First-principles data

With r2SCAN, we obtain for BaPdPt2 [P63/mmc] a bulk elastic modulus of 123 GPa.